Calculated properties

## C₉H₃Cl₂NO₂S (space group C2/c), at a pressure of 3 GPa
r²SCAN+D4 results
mean electron effective mass: 2.96 electron masses

## Al₃As₂CuTe₂ (space group P4̄m2)
SCAN+rVV10 results
mean electron effective mass: 0.38 electron masses

## C₆H₆In₂F₂O₄ (space group P1̄), at a pressure of 2 GPa
AK13 results
mean electron effective mass: 1.45 electron masses

## K2NiF4-type Ca₂O₄Si, at a pressure of 4 GPa
rMS-RPBEl results
mean electron effective mass: 0.64 electron masses

## C₁₄H₈Hg₂I₄S₆ (space group P1̄), under biaxial strain of +2.25% in the (001) plane
r²SCAN+D3(BJ) results
remark: doubtful
mean electron effective mass: 2.37 electron masses

## O₈PbSe₂Tl₂ (space group R3̄m)
LDA results
remark: doubtful
mean electron effective mass: 0.73 electron masses

## CBr3F (space group Pnma)
LDA results
mean electron effective mass: 2.27 electron masses

## HfSSe₅Sn₂ (space group P3m1)
optB86b-vdW results
mean electron effective mass: 0.40 electron masses

## AgCuSe₄Y₂ (space group Pm), +2.4% biaxial strain in (001), no Poisson relaxation
PBEsol results
remark: doubtful
mean electron effective mass: 0.20 electron masses

## Co₅P₅Ta₄ (space group I4̄), at a pressure of 4 GPa
r2SCAN results
remark: doubtful
mean electron effective mass: 2.61 electron masses

## C5N4 (space group R3c), +2.25% shear strain between [1-100] and [11-20]
rev-vdW-DF2 results
remark: doubtful
mean electron effective mass: 2.24 electron masses

## AcBi₂Li₂Na (space group P3̄m1)
PBEsol results
remark: doubtful: the gap is so narrow that the bands may be inverted
mean electron effective mass: 0.32 electron masses